Simulation summary

orthorhombic Sn2Cd2Se3Te in Pmmm, orthorhombic, (001) in-plane biaxial strain of +0.75%
functional: PBE
lattice constant a: 4.280 Å
lattice constant b: 5.979 Å
lattice constant c: 8.495 Å
density: 6.315 g/cm³
mean distance to the nearest neighbour: 2.956 Å
shortest distance from Sn to its first shell of neighbours: 2.929 Å

tetragonal cupric sulfide in P42/mmc, tetragonal, (001) in-plane biaxial strain of +1%
functional: PBEsol
lattice constant a: 3.460 Å
lattice constant c: 5.883 Å
density: 4.509 g/cm³
mean distance to the nearest neighbour: 2.271 Å
shortest distance from S to its first shell of neighbours: 2.271 Å
longest distance from S to its first shell of neighbours: 2.271 Å
observed: unstrained CuS (covellite, P63/mmc): density = 4.682 g/cm³ (298 K, X-ray density)

hexagonal Bi2GaInO6 in P-6m2, hexagonal
functional: PBEsol
lattice constant a: 3.675 Å
lattice constant c: 12.27 Å
density: 8.082 g/cm³
mean distance to the nearest neighbour: 2.092 Å

rhombohedral In4P2NSb in R3m, rhombohedral, (0001) in-plane biaxial strain of +1%
functional: r²SCAN
lattice constant a: 4.152 Å
lattice constant c: 40.94 Å
density: 5.355 g/cm³
mean distance to the nearest neighbour: 2.451 Å
shortest distance from P to its first shell of neighbours: 2.511 Å
longest distance from P to its first shell of neighbours: 2.582 Å